compound & space group & case & functional & remark & result \\
\hline
interstitial Ir atom in amorphous hydrogenated silicon nitride, a-SiN:H, containing 20 at.% H & - & charge -1, mean over cells' lowest sites & r2SCAN meta-GGA & this method missed its lab check; the glass is a bond-switching model & shortest interatomic distance from Ir 1.58 Å \\
Ru & P6$_3$/mmc & Ir substituting for Ru at the basal ⟨a⟩ edge dislocation, Burgers vector 1/3⟨11-20⟩, line along ⟨1-100⟩, glide plane (0001), one defect per 9.3 Å of line & GGA-PBEsol & - & nearest-neighbor distance of Ir in the bulk 2.64 Å; Löwdin charge of Ir in the bulk 0.27 e \\
Mo & Im-3m & Ir_Mo at the 1/2⟨111⟩ screw dislocation, Burgers vector 1/2⟨111⟩, line along ⟨111⟩, one defect per 8.1 Å of line & GGA-PBEsol & - & shortest interatomic distance to Ir at the core 2.65 Å; net charge of Ir at the dislocation core from Löwdin population analysis 0.21 e; distance from the dislocation core center to the most stable site 1.6 Å; excess Voronoi volume of its most stable site in the clean dislocation core 3.3 % \\
Ir dissolved interstitially in a-SiCN:H with 39% H & - & charge 0, mean over cells' lowest sites & r2SCAN meta-GGA & this method missed its lab check; the glass is a bond-switching model & shortest interatomic distance from Ir 1.61 Å \\